sulfur incorporated substitutionally at one lattice site 4.0 Å into ferromagnetic nickel from its (111) surface was studied in r2SCAN+rVV10 on rescaled rev-vdW-DF2 geometries (remark: the same calculation in rev-vdW-DF2 missed its lab check on pure metals), where its substitution energy (S taken from gaseous H2S minus H2, Ni returned to ferromagnetic solid Ni) equals 0.54 eV.

Within DFT-r2SCAN, an In atom (with a share of the trapped electrons; neighbours O at 2.10, 2.13, 2.21 and 2.39 Å; nearest metal In at 2.90 Å; 1.77 Å from the defect) at an O vacancy holding one H (charge -1; as H on metal; the missing O was bonded to 2 In and 1 Ga; nearest metals In at 1.4 Å, In at 1.8 Å, Ga at 2.3 Å, Zn at 3.4 Å and Zn at 3.4 Å) in In-Ga-Zn oxide (amorphous, 1:3:2 metal atomic ratio) (remark: such values missed their lab check, which had only other elements; a learned potential made the glass; metals trap two of the electrons, and in HSE06 such forms are almost never as stable as charge +1) is found to have a quadrupole coupling C_Q of ¹¹⁵In of -226 MHz and a field-gradient asymmetry η of 0.72.

An O atom (neighbours Ga at 1.84 Å (which has 4 O), Ga at 1.96 Å (3 O), Zn at 2.08 Å (4 O), Zn at 2.14 Å (5 O); 3.02 Å from the defect) at an O vacancy holding two H (charge 0; as two H on metals; the missing O was bonded to 1 Ga and 3 Zn; nearest metals Zn at 2.0 Å, Zn at 2.1 Å, Ga at 2.6 Å, Zn at 2.8 Å and Zn at 3.3 Å) in amorphous In-Ga-Zn oxide (In:Ga:Zn = 1:3:6) was studied in LAK on r2SCAN geometries (remark: such values missed their lab check; a learned potential made the glass), where its quadrupole coupling C_Q of ¹⁷O equals -3.29 MHz and its field-gradient asymmetry η equals 0.89.

Within DFT-r2SCAN, a Zn atom (bonded to 5 O; 3.03 Å from the defect) at interstitial H (charge +1; as a hydroxyl; nearest metals Ga at 2.5 Å, Zn at 2.6 Å, Zn at 2.6 Å, Ga at 2.7 Å and In at 2.7 Å) in In-Ga-Zn oxide (amorphous, 1:1:2 metal atomic ratio) (remark: such values missed their lab check; a learned potential made the glass) is found to have a quadrupole coupling C_Q of ⁶⁷Zn of -33.4 MHz and a field-gradient asymmetry η of 0.81.

A surface O atom (bonded to H and Al, and to W of the adsorbate; donating 2 H bonds to O; 0.3 Å above the adsorbate-free surface's top heavy atom) beside intact adsorbed WOF4 on hydroxylated α-Al2O3(0001), with 15.3 bridging OH per nm² (coverage 0.73 per nm²) was studied in PBEsol ΔSCF on r2SCAN+rVV10 geometries (remark: its lab check passed, but had no case like this), where its core-level O 1s binding energy (from the vacuum level of the adsorbate-free surface, calibrated to one measured line) equals 536.02 eV and its core-level O 1s binding-energy shift (relative to the substrate's own line) equals 1.68 eV.

hexagonal Cs [#194] (r2SCAN structure) was studied in r2SCAN + spin-orbit coupling, where its ballistic conductance per area (across the (0001) plane) equals 0.235 ×10¹⁵ S/m², its ballistic conductance per area (across the (10-10) plane) equals 0.233 ×10¹⁵ S/m², its ballistic conductance per area (across the (11-20) plane) equals 0.239 ×10¹⁵ S/m² and its ballistic conductance per area (across the (10-11) plane) equals 0.233 ×10¹⁵ S/m².

An O atom (neighbours Ga at 1.84 Å (which has 4 O), Zn at 2.04 Å (4 O), Zn at 2.07 Å (5 O), In at 2.15 Å (6 O)) in In-Ga-Zn oxide (amorphous, 3:1:1 metal atomic ratio) (defect-free, quenched sample 2, 1 eV broadening, energy scale calibrated to ZnO's measured peak) was studied in LAK with a full core hole on r2SCAN geometries (remark: such values missed their lab check; a learned potential made the glass), where its onset of the O K-edge absorption (where the cross-section reaches 0.25 Mb) equals 532.73 eV, its centroid of the O K-edge absorption (over 528 to 548 eV) equals 538.59 eV, its peak energy of the O K-edge absorption (1st of 3 peaks) equals 535.0 eV, its peak energy of the O K-edge absorption (2nd of 3 peaks) equals 537.9 eV and its peak energy of the O K-edge absorption (3rd of 3 peaks) equals 544.6 eV.

Within DFT-PBEsol, Ni replacing Al at the coincidence interface between NiAl(110) and Ru(0001) (one antisite atom per 0.93 nm², matched at 8:15 surface cells, rotated by 30°, Ru strained by -0.2% and -2.2%) (remark: not checked against measurements; an idealized interface, with no sites tried inside the Ru) is found to have a segregation energy from a substitutional site in bulk NiAl (negative if bound) (most stable site) of -0.21 eV.